1. reaction Ru(EtCp)(dmpd)(g) + 9 CH3OH(g) → Ru(s) + 9 CO(g) + 14 CH4(g), dmpd: 2,4-dimethylpentadienyl: CCSD(T) with measured sublimation enthalpies reaction enthalpy at 298 K -3.79 eV
2. reaction 1/4 [CuCl]4(g) + 1/4 B2H6(g) → Cu(s) + 1/2 BHCl2(g) + 1/2 H2(g): ωB97M-V with measured sublimation enthalpies (remark: this method missed its lab check) reaction enthalpy at 298 K -0.38 eV
3. reaction W((CH3)3CN)2(N(CH3)2)2(g) + 6 O2(g) → W(s) + 12 CO(g) + 15 H2(g) + 2 N2(g): ωB97M-V with measured sublimation enthalpies (remark: this method missed its lab check) reaction enthalpy at 298 K -11.04 eV
4. deposition of solid TiSi₂ by TiI₄(g) + Si₂Cl₆(g) + 5 H₂(g) → TiSi₂(s) + 6 HCl(g) + 4 HI(g): CCSD(T) with measured sublimation enthalpies and rev-vdW-DF2's formation energy of the solid reaction enthalpy at 298 K 6.36 eV
5. reaction Ni(tmeda)Cl2(g) + 2 Zn(C2H5)2(g) → Ni(s) + 2 Zn(C2H5)Cl(g) + 3/2 C2H4(g) + 1/2 C2H6(g) + 2 C2H2(g) + 2 HCN(g) + 11/2 H2(g), tmeda: tetramethylethylenediamine: ωB97M-V with measured sublimation enthalpies (remark: this method missed its lab check) reaction enthalpy at 298 K 8.10 eV
6. the reaction Ni(iPr-dad)2(g) + 2 H2(g) + 2 SiH4(g) → NiSi2(s) + 8 C2H4(g) + 4 NH3(g), iPr-dad: 1,4-diisopropyl-1,4-diazabutadiene: ωB97M-V with measured sublimation enthalpies and rev-vdW-DF2's formation energy of the solid (remark: this method missed its lab check) reaction enthalpy at 298 K 0.61 eV
7. reaction Mo((CH3)3CN)2Cl2(g) + 1/2 Si2H6(g) → Mo(s) + 2 CH3C(CH2)CH3(g) + SiCl2(g) + 5/2 H2(g) + N2(g): ωB97M-V with measured sublimation enthalpies (remark: this method missed its lab check) reaction enthalpy at 298 K 0.56 eV
8. reaction Co(acac)2(g) + 2 SiH3N(CH3)2(g) → CoSi2(s) + 6/5 CH2CCCCH2(g) + 2 CH3NCH2(g) + 4 CO(g) + 43/5 H2(g), acac: acetylacetonate: ωB97M(2) with measured sublimation enthalpies and rev-vdW-DF2's formation energy of the solid (remark: the same calculation in ωB97M-V missed its lab check) reaction enthalpy at 298 K 10.30 eV